DFT results

zinc-blende gallium arsenide (F4̄3m, No. 216), complex formed by a silicon dopant on an arsenic site and a vacancy on the gallium sublattice, charge -1, spin 1/2, about Cs symmetry, nucleus: As with 3 Ga at 2.46 Å, with the most spin; HSE06 (remark: this charge is never the stable one); ⁷⁵As nuclear quadrupole coupling constant: 130 MHz; EFG asymmetry parameter η: 0.03; site spin magnetisation (Voronoi-cell integration): 0.592 electrons; s-orbital spin population in the atom's PAW sphere: 0.019 electrons; p-orbital spin population in the atom's PAW sphere: 0.290 electrons; d-projected spin magnetization within the atom's PAW sphere: -0.001 electrons